According to r2SCAN+rVV10, trigonal rubidium aluminum molybdate (P-3m1, trigonal) has a magnetic moment of 0.0 μB per atom.

According to PBEsol, with HSE06's band energies, β-beryllium oxide (carriers: holes) has a μ_p along the axis of maximum hole mobility, from full matrix elements of 110 cm²/(V s), a basal-plane hole mobility (tetragonal, trigonal or hexagonal crystal) of 110 cm²/(V s), a mobility of holes in the c direction for tetragonal, trigonal or hexagonal symmetry of 52 cm²/(V s), a μ(m*_DOS/m_0)^(3/2) for holes of 600 cm²/(V s), a hole momentum relaxation time of 84 fs and an acoustic-phonon contribution to the hole resistivity, to the nearest 5% of 10 %.

According to r²SCAN, monoclinic Ba₂Ca(BO₃)₂ (C2/m, monoclinic) has an optical dielectric constant of 3.22, a lowest optical phonon frequency at Γ of 78 cm-1 and a highest zone-centre vibrational frequency including the LO shift of 1332 cm-1.

At the r2SCAN+rVV10 level, tetragonal KPb₂Br₅ (I4/mcm, tetragonal) shows a density of 5.75 g/cm³, an energy relative to the most stable decomposition products of -10 meV per atom and an atomisation energy per atom of 3.12 eV per atom. Measurements on KPb2Br5 (monoclinic, P21/c) find a density of 5.619 g/cm³.

At the r²SCAN level, NaCuO (I4/mmm) shows an optical dielectric constant of 4.35, a wavenumber of the softest optical phonon of 75 cm-1, a highest zone-centre vibrational frequency including the LO shift of 645 cm-1 and a ν(Na) for oscillation in unison with its own images of 210 cm-1.

At the r2SCAN+rVV10 level, CdZrO3 (R-3) shows an electron effective mass of 0.56 m_e.

At the r2SCAN+D4 level, orthorhombic LiBiTe₂ (Pmn2₁, orthorhombic) shows a density of 5.94 g/cm³.

At the r²SCAN level, tetragonal Ni₂BeH₂ (I4/mmm, tetragonal) shows a density of 6.51 g/cm³, an atomisation energy per atom of 3.66 eV per atom and a Fermi-level density of states of 0.309 per eV per atom.

According to r2SCAN+D4, kermesite (antimony oxysulfide) (P-1, triclinic) has an E_f of -0.7 eV per atom.

At the GGA-PBEsol level, hexagonal Li₈BaZn (P-6, hexagonal) shows a magnetic moment of 0.0 μB per atom.

According to r²SCAN, Heusler Ru2TiAl (Fm-3m) has a magnetic moment of 0.0 μB per atom.

According to PBEsol, for one domain at 0 K, carbon nitride imide (C₂HN₃) has an absolute value of the piezoelectric charge constant d_33 along the c axis of 0.3 pC/N.